[HISS] O vacancy in the vicinity of the a-InGaZnO4/a-SiO2 interface, 3.1 Å into the amorphous InGaZnO4 from interface 2, total charge +1, reaction: H in the O vacancy → the vacancy + H on a nearby anion (remark: one path at one site in one model; not checked against measurements): forward barrier height = 1.20 eV
[HISS] unsaturated bond on a Si atom bonded to three other Si atoms, close to the interface of HfSiO4 on Si(001), 0.6 Å into the Si from interface 1, the upper (001) face of Si against HfSiO4, total charge 0, reaction: Si• + H2 → Si-H + H (remark: one path at one site in one model; the released atom ends up bonded, not free; the same calculation in HSE06 missed its lab check): forward barrier height = 1.08 eV
[RPBE] •C≡Si_3 centre near the polar-face 4H-SiC/SiO2 interface, 0.8 Å into the 4H-SiC from interface 2, the C face, (000-1), of 4H-SiC against SiO2, total charge 0, reaction: C• + H2 → C-H + H (remark: one path at one site in one model; the same calculation in HSE06 missed its lab check): forward barrier height = 0.79 eV, E_a,rev = 0.46 eV, reaction energy ΔE_r (E_FS − E_IS) = 0.33 eV
[r2SCAN+rVV10] a Si dangling bond (backed by three O) near the interface of SiO2 on Si(001) (model 2), 2.6 Å into the amorphous SiO2 from interface 1, total charge 0, reaction: among the atoms of Si• + HCl, a step that breaks H-Cl and Si-H and forms Si-H and Si-Cl (remark: one path at one site in one model; a more direct path may be much lower; not checked against measurements): forward barrier height = 1.21 eV, E_a,rev = 0.72 eV
[HSE] N dangling bond (backed by three Ga) near the interface of Si3N4 on the polar faces of GaN, 0.8 Å into the GaN from interface 2, the N face, (000-1), of GaN against Si3N4, total charge +1, reaction: N-H + H on an anion → bare N + H2 (remark: one path at one site in one model; more than one step, with one saddle converged; a lower spin state wasn't relaxed; not checked against measurements): forward barrier height = 5.99 eV
[RPBE] near-interface N dangling bond back-bonded to two Ga and one Al for Si3N4 on polar Al0.25Ga0.75N faces, 1.0 Å into the Al0.25Ga0.75N from interface 2, the N face, (000-1), of Al0.25Ga0.75N against Si3N4, total charge 0, reaction: N• + H2 → N-H + H (remark: one path at one site in one model; the bonds that change differ from those named; the released atom ends up bonded, not free; an end point may not be fully relaxed; more than one step, with one saddle converged; the path dips below its start; not checked against measurements): forward barrier height = 0.51 eV
[HSE] O vacancy in the vicinity of the a-InGaZn4O7/a-HfO2 interface, 0.9 Å into the amorphous InGaZn4O7 from interface 2, total charge +1, reaction: H in the O vacancy → the vacancy + H on a nearby anion (remark: one path at one site in one model; not checked against measurements): forward barrier height = 1.16 eV, E_a,rev = 1.33 eV, reaction energy ΔE_r (E_FS − E_IS) = -0.17 eV
[HSE] a regular O atom near the interface of amorphous Al2O3 on amorphous InGaZn4O7, 3.0 Å into the amorphous Al2O3 from interface 1, total charge +1, reaction: O-H → H on another O, sought towards the channel's middle (remark: one path at one site in one model; not checked against measurements): forward barrier height = 0.25 eV, E_a,rev = 1.60 eV, reaction energy ΔE_r (E_FS − E_IS) = -1.35 eV
[HSE] a Ga dangling bond (backed by two As and one O) near the interface of Al2O3 on cation-terminated In0.5Ga0.5As(001), 0.5 Å into the In0.5Ga0.5As from interface 2, the lower cation-terminated (001) face of In0.5Ga0.5As against Al2O3, total charge 0, reaction: Ga-H → H in one of that atom's back bonds (remark: one path at one site in one model; the bonds that change differ from those named; not checked against measurements): forward barrier height = 1.48 eV, E_a,rev = 0.79 eV, reaction energy ΔE_r (E_FS − E_IS) = 0.69 eV
[HISS] SiO2 on Si0.75Ge0.25(001) strained to Si, Si dangling bond (backed by two Si and one Ge, a centre of the Pb family) near the interface, 0.9 Å into the Si0.75Ge0.25 from interface 1, total charge 0, reaction: Si-H + HF → Si-F + H2 (remark: one path at one site in one model; not checked against measurements): forward barrier height = 1.76 eV
[LC-ωPBE] near-interface Ga dangling bond with three N back-bonds at SiO2 on both polar faces of Al0.25Ga0.75N, 0.6 Å into the Al0.25Ga0.75N from interface 1, the metal face, (0001), of Al0.25Ga0.75N against SiO2, total charge 0, reaction: Ga• + HCl → Ga-Cl + H (remark: one path at one site in one model; the released atom ends up bonded, not free; an end point may not be fully relaxed; may include a change elsewhere in the stack; more than one step, with one saddle converged; the path dips below its start; not checked against measurements): forward barrier height = 0.37 eV
[r2SCAN+rVV10] Si dangling bond with mixed Ge/O/Si backbonding near the interface of a HfO2/SiO2 stack on Si0.75Ge0.25(001) pseudomorphic to Si, 0.6 Å into the Si0.75Ge0.25 from interface 1, the upper (001) face of Si0.75Ge0.25 against SiO2, total charge 0, reaction: Si• + HF → Si-F + H (remark: one path at one site in one model; the released atom ends up bonded, not free; the reactants have a lower arrangement; not checked against measurements): forward barrier height = 0.94 eV, reaction energy ΔE_r (E_FS − E_IS) = -0.89 eV
[HISS] O vacancy in the vicinity of the a-InGa3Zn2O8/a-Al2O3 interface, 0.8 Å into the amorphous InGa3Zn2O8 from interface 2, total charge +2, reaction: H in the O vacancy + H on a nearby anion → the vacancy + H2 (remark: one path at one site in one model; the reactants have a lower arrangement; not checked against measurements): forward barrier height = 0.67 eV, reaction energy ΔE_r (E_FS − E_IS) = -0.62 eV
[r2SCAN+rVV10] regular Al-O bond near the interface of amorphous Al2O3 on bixbyite In2O3(001), 2.8 Å into the amorphous Al2O3 from interface 1, total charge 0, reaction: Al-O + H2 → Al-H + H-O (remark: one path at one site in one model; the bonds that change differ from those named; not checked against measurements): forward barrier height = 0.83 eV, E_a,rev = 0.62 eV, reaction energy ΔE_r (E_FS − E_IS) = 0.21 eV
[RPBE] normal Al-O bond near the interface of a-HfO2 on a-Al2O3, 0.3 Å into the amorphous Al2O3 from interface 2, total charge 0, reaction: Al-O + H2O → Al-OH + H-O (remark: one path at one site in one model; not checked against measurements): forward barrier height = 1.06 eV, E_a,rev = 0.10 eV, reaction energy ΔE_r (E_FS − E_IS) = 0.96 eV
[RPBE] O vacancy in the vicinity of the a-InGaZnO4/a-Al2O3 interface, 5.1 Å into the amorphous Al2O3 from interface 2, total charge 0, reaction: the O vacancy + H2 → 2 H on its cations (remark: one path at one site in one model; not checked against measurements): forward barrier height = 0.65 eV, E_a,rev = 1.53 eV, reaction energy ΔE_r (E_FS − E_IS) = -0.88 eV
[HISS] near-interface O vacancy in Si4O5N2/Si(001), 0.3 Å into the amorphous Si4O5N2 from interface 1, total charge 0, reaction: Si-Si + HCl → Si-Cl + H-Si (remark: one path at one site in one model; not checked against measurements): forward barrier height = 1.86 eV, E_a,rev = 1.94 eV, reaction energy ΔE_r (E_FS − E_IS) = -0.09 eV